We ran r2SCAN on Ir3Fe3Pd (space group Cmcm) (at 6 GPa) and found that its near-Fermi-level density of states (DOS, window half-width ≈ 0.4 eV) is 0.858 states/eV per atom and its largest single-site spin moment (m_max) is 3.107 μ_B.

We ran HSE06 on PbTiScN (space group P63mc) and found that its near-Fermi-level density of states (DOS, window half-width ≈ 0.4 eV) is 0.415 states/eV per atom.

We ran PBEsol on Ir7Ge2Si2 (space group P3m1) (in the unit cell of Ni7Ge2Si2) and found that its near-Fermi-level density of states (DOS, window half-width ≈ 0.4 eV) is 0.410 states/eV per atom.

When Al3Cu10Ni (space group P3m1) (P = 4 GPa) is calculated with r2SCAN (remark: doubtful), the near-Fermi-level density of states (DOS, window half-width ≈ 0.4 eV) is 0.376 states/eV per atom.

When LaMn2Si2N (space group Cmmm) (+0.5% uniaxial strain along [100]) is calculated with PBEsol, the near-Fermi-level density of states (DOS, window half-width ≈ 0.4 eV) is 0.693 states/eV per atom, the largest single-site spin moment (m_max) is 1.876 μ_B, the strain energy per atom is 0.295 meV per atom and the applied uniaxial stress (σ > 0 for tension) is 1.368 GPa.

When Ti8MnWCo2 (space group C2/m) (+3% shear strain between [100] and [010]) is calculated with PBEsol, the near-Fermi-level density of states (DOS, window half-width ≈ 0.4 eV) is 1.308 states/eV per atom, the strain energy per atom is 3.380 meV per atom and the shear stress σs is 2.502 GPa.

When NbS2 (space group Pa-3) is calculated with r2SCAN+D3(BJ), the near-Fermi-level density of states (DOS, window half-width ≈ 0.4 eV) is 0.927 states/eV per atom and the energy relative to the R3m phase is 394.1 meV per atom.

When VWSTe3 (space group P3m1) is calculated with LDA, the near-Fermi-level density of states (DOS, window half-width ≈ 0.4 eV) is 0.488 states/eV per atom.

We ran GAM on Co6MoTi (space group P4/mmm) (P4/mmm site ordering, fraction of unlike pairs = 67%) and found that its near-Fermi-level density of states (DOS, window half-width ≈ 0.4 eV) is 1.205 states/eV per atom.

We ran PBEsol on SnMnNa2O4 (space group P2/m) (non-spin-polarized) and found that its near-Fermi-level density of states (DOS, window half-width ≈ 0.4 eV) is 0.697 states/eV per atom and its energy referenced to the solution from a ferromagnetic initial guess is 1346 meV per Mn atom.

We ran r2SCAN+rVV10 on MoVB2 (space group Pm) and found that its near-Fermi-level density of states (DOS, window half-width ≈ 0.4 eV) is 0.431 states/eV per atom.

We ran PBEsol on V6PdPtSi4 (space group Pm) (-1% axial strain in the [010] direction) and found that its near-Fermi-level density of states (DOS, window half-width ≈ 0.4 eV) is 0.761 states/eV per atom, its strain energy per atom is 0.672 meV per atom and its applied uniaxial stress (σ > 0 for tension) is -1.394 GPa.

We ran SCAN on Sn6GeC5 (space group P3m1) and found that its near-Fermi-level density of states (DOS, window half-width ≈ 0.4 eV) is 0.286 states/eV per atom.

We ran PBEsol on CoZrSi (space group Pnma) ((100) biaxial strain, ε = -1.5%) and found that its near-Fermi-level density of states (DOS, window half-width ≈ 0.4 eV) is 0.693 states/eV per atom, its strain energy per atom is 7.353 meV per atom and its direction-averaged in-plane stress σip (positive for tension) is -5.524 GPa.

When Pt9FeW2 (space group P4/mmm) is calculated with LDA (VWN), the near-Fermi-level density of states (DOS, window half-width ≈ 0.4 eV) is 1.121 states/eV per atom, the spin polarization around the Fermi energy is -32.25 % and the largest single-site spin moment (m_max) is 3.152 μ_B.

We ran SCAN on Pd3Te8 (space group R-3) and found that its near-Fermi-level density of states (DOS, window half-width ≈ 0.4 eV) is 0.510 states/eV per atom.

When Al2TaTi3N2 (space group P-3m1) (-1.5% axial strain in the [11-20] direction) is calculated with r2SCAN, the near-Fermi-level density of states (DOS, window half-width ≈ 0.4 eV) is 0.362 states/eV per atom, the strain energy per atom is 2.995 meV per atom and the applied uniaxial stress (σ > 0 for tension) is -4.765 GPa.

We ran rev-vdW-DF2 on ordered PtS0.2Se0.8Te (space group P3m1) and found that its near-Fermi-level density of states (DOS, window half-width ≈ 0.4 eV) is 0.385 states/eV per atom.

When Co6ZrGe4Si2 (space group P-6m2) ((0001) biaxial strain, ε = +2%) is calculated with SCAN, the near-Fermi-level density of states (DOS, window half-width ≈ 0.4 eV) is 0.525 states/eV per atom.

When Ag3PdZn (space group Cm) is calculated with PBEsol, the near-Fermi-level density of states (DOS, window half-width ≈ 0.4 eV) is 0.306 states/eV per atom.

We ran r2SCAN on Mo2As2P (space group Imm2) (Imm2 site ordering, fraction of unlike pairs = 10%) and found that its near-Fermi-level density of states (DOS, window half-width ≈ 0.4 eV) is 0.260 states/eV per atom and its relative energy vs. the Imm2 ordering with 30% heteroatomic pairs is 10.64 meV per atom.

We ran MVS on Sc6CrIr5 (space group Immm) and found that its near-Fermi-level density of states (DOS, window half-width ≈ 0.4 eV) is 0.217 states/eV per atom, its spin polarization around the Fermi energy is 23.21 % and its largest single-site spin moment (m_max) is 3.659 μ_B.

We ran AM05 on In4AgNi3 (space group P4/mmm) (P4/mmm site ordering, fraction of unlike pairs = 50%) and found that its near-Fermi-level density of states (DOS, window half-width ≈ 0.4 eV) is 0.422 states/eV per atom and its energy relative to the ordered Im-3m structure is -23.37 meV per atom.

When ordered YAs0.5Sb0.5 (space group P63/mmc) is calculated with PBEsol, the near-Fermi-level density of states (DOS, window half-width ≈ 0.4 eV) is 0.261 states/eV per atom.

When Ba3TiAl2O9 (space group P-3m1) (on the lattice of Sr3TiAl2O9) is calculated with r2SCAN, the near-Fermi-level density of states (DOS, window half-width ≈ 0.4 eV) is 0.667 states/eV per atom.

When Ga6Ni5Mn (space group Immm) is calculated with HSE03 (remark: not the ground state), the near-Fermi-level density of states (DOS, window half-width ≈ 0.4 eV) is 0.341 states/eV per atom, the spin polarization around the Fermi energy is -21.69 % and the largest single-site spin moment (m_max) is 3.623 μ_B.

When PtSe2 (space group Pa-3) is calculated with rev-vdW-DF2, the near-Fermi-level density of states (DOS, window half-width ≈ 0.4 eV) is 0.615 states/eV per atom.

When Al5Ir2NiCo2 (space group P-1) (ordered, space group C2/m) is calculated with PBEsol, the near-Fermi-level density of states (DOS, window half-width ≈ 0.4 eV) is 0.442 states/eV per atom, the spin polarization around the Fermi energy is -0.36 %, the largest single-site spin moment (m_max) is 0.339 μ_B and the energy relative to the ordered Cm structure is -2.532 meV per atom.

When Pd2Co (space group Immm) (90° spin spiral) is calculated with LDA, the near-Fermi-level density of states (DOS, window half-width ≈ 0.4 eV) is 1.280 states/eV per atom and the largest single-site spin moment (m_max) is 2.024 μ_B.

When ordered Hf0.6Ti0.4Se1.8Te0.2 (space group P3m1) (P = 1.5 GPa) is calculated with HSE06, the near-Fermi-level density of states (DOS, window half-width ≈ 0.4 eV) is 0.152 states/eV per atom.

When CrVZr4N6 (space group C2/m) is calculated with PBEsol, the near-Fermi-level density of states (DOS, window half-width ≈ 0.4 eV) is 0.444 states/eV per atom, the spin polarization around the Fermi energy is 0.44 % and the largest single-site spin moment (m_max) is 0.547 μ_B.

When Co2N (space group Pbcn) is calculated with HSEsol, the near-Fermi-level density of states (DOS, window half-width ≈ 0.4 eV) is 0.446 states/eV per atom.